{"compound": "gas-phase DEA reaction GeF₂Br₂ + e⁻ → GeFBr₂ + F⁻", "method": "B2GP-PLYP-D3(BJ)//ωB97X-D3(BJ)", "remark": "not checked against measurements", "thermochemical reaction threshold ΔE(0 K) [eV]": 1.70}
{"compound": "aqueous equilibrium [Au(H2O)2]⁺ + SO3²⁻ ⇌ [Au(SO3)(H2O)]⁻ + H2O", "system": "ligand, in any protonation state: sulfite", "method": "ωB97M-V/SMD//B3LYP-D4 with no outer waters", "remark": "this method missed its lab check; the method's mean absolute error on like measurements is 8.1 log units", "log₁₀ K_bind (25 °C)": 27.7, "standard reaction Gibbs energy at 25 °C [kJ/mol]": -158.4}
{"compound": "electron-induced ion-pair dissociation of gaseous AlH₂(OH₂) into H₂O⁺ and AlH₂⁻", "method": "PBE0-D3(BJ)//ωB97X-D3(BJ)", "remark": "not checked against measurements", "thermochemical reaction threshold ΔE(0 K) [eV]": 12.04}
{"compound": "gas-phase electron-impact dissociative ionization LuH + e⁻ → H⁺ + Lu + 2e⁻", "method": "r²SCAN-D4//ωB97X-D3(BJ)", "remark": "not checked against measurements; includes a large, rough spin-orbit shift; an atom's spin-orbit lowering may be too small", "thermochemical reaction threshold ΔE(0 K) [eV]": 16.52}
{"compound": "CH₃N(C)CH₂CNCH(ads) → CH₃N(C)CH₂CNC(ads) + H(ads) on the Ni(111) surface", "method": "rev-vdW-DF2", "C-H bond length in the transition state (breaking bond) [Å]": 1.70, "magnitude of the TS imaginary frequency with the slab atoms held fixed [cm⁻¹]": 729, "net Bader charge of the adsorbate at the transition state [e]": -0.88, "zero-point energy correction to the forward activation energy [eV]": -0.12}
{"compound": "anatase TiO₂:Hf (4 Hf_Ti per 8 f.u.)", "system": "one quasirandom arrangement, sp. gr. P21, ideal anatase axes labeled so that a ≤ b, monodomain at T = 0 K, cell parameters fixed at zero-stress values", "method": "DFT-LDA", "remark": "the same calculation in r2SCAN+rVV10 missed its lab check; a very soft mode makes the permittivity uncertain along one axis; the cell is polar, so this may be a frozen ferroelectric's response", "Tr(ε_static)/3": 83.3, "static εr (E ∥ a)": 115, "b-axis static k value": 115, "static dielectric constant along c": 19.0}
{"compound": "gas-phase electron-impact dissociative ionization NiOI + e⁻ → I⁺ + NiO + 2e⁻", "method": "r²SCAN-D4//ωB97X-D3(BJ)", "remark": "not checked against measurements; includes a large, rough spin-orbit shift", "thermochemical reaction threshold ΔE(0 K) [eV]": 12.95}
{"compound": "SrTiO₃ (perovskite, 4 f.u. cell, 1 Hf in place of Ti)", "system": "film orientation: (001), biaxial strain: 0%, SG: P1, axes: pseudocubic, a ≤ b", "method": "GGA-PBEsol", "remark": "the same calculation in PBEsol on the r2SCAN+rVV10 structure missed its lab check; for one orientation of the dopants", "optical relative permittivity parallel to a": 5.51, "electronic dielectric constant ε∞ along b": 5.52, "clamped-ion dielectric constant in the c direction": 5.43}